{"compound": "CaMgSbI", "system": "sheet, two layers, parallel, I over Sb", "method": "HSEsol", "calculated min. direct gap [eV]": 2.733}